Compound & Space group & Case & Method & Remark & Surface energy [J/m²] \\
\hline
HfNiGe(010) surface & Pnma, #62 & d_slab = 7.7 Å & hybrid DFT (HSE06) & doubtful: it includes the strain energy of another functional's geometry & 2.36 \\
AcLaS₄(010) surface & Cm, #8 & d_slab = 12.9 Å & hybrid DFT (HSE06) & - & 0.58 \\
Hf₂Au₃(101) surface & P4/nmm, #129 & d_slab = 10.2 Å & DFT (r2SCAN) & - & 2.02 \\
Rh6Al2B & Fm-3m & (111) surface, 4.5 Å film & MACE-MPA-0 (machine-learned potential) & - & 1.86 \\
In₃Al₂NP₄(010) surface & Cm, #8 & d_slab = 5.9 Å & MACE-MPA-0+D3(BJ) (machine-learned potential) & - & 0.96 \\
Pd₄Bi₃(101) surface & I4/mmm, #139 & d_slab = 7.0 Å & DFT (r2SCAN) & - & 0.80 \\
Pt2AuZn6 & C2/m & (010) surface, 7.6 Å film & hybrid DFT (HSE06) & doubtful: it includes the strain energy of another functional's geometry & 1.26 \\
NbNi₂Al₅(100) surface & I4/mmm, #139 & d_slab = 5.9 Å & DFT (r2SCAN) & - & 1.90 \\
Ni₃In₂(10-11) surface & P6₃/mmc, #194 & d_slab = 8.5 Å & DFT (PBEsol) & - & 1.41 \\
BeAs2 & P21/c & (100) surface, 8.4 Å film & DFT (PBEsol) & - & 0.62 \\
Mg2HgZn2Se5 & R3m & (11-20) surface, 6.2 Å film & HSE03 & doubtful: it includes the strain energy of another functional's geometry & 0.37 \\
LiTaCoAl(110) surface & F-43m, #216 & d_slab = 8.3 Å & DFT (PBEsol) & - & 2.34 \\
TiBi₂(101) surface & I4/mcm, #140 & d_slab = 11.2 Å & r²SCAN+rVV10 & doubtful: it includes the strain energy of another functional's geometry & 0.89 \\
AlTiSiN(11-20) surface & P6₃mc, #186 & d_slab = 5.7 Å & DFT (r2SCAN) & doubtful: the cells may differ in a second way, such as a distortion that only some of them made, so their differences needn't come from the stated change & 0.73 \\
Ru₃Rh₂CoAl₆(001) surface & Immm, #71 & d_slab = 18.8 Å & LDA (VWN) & doubtful: it includes the strain energy of another functional's geometry & 2.59 \\
ordered In₀.₂₅Ga₀.₇₅P₀.₇₅As₀.₂₅(11-20) surface & R3m, #160 & d_slab = 4.0 Å & SevenNet-l3i5 (machine-learned potential) & - & 0.44 \\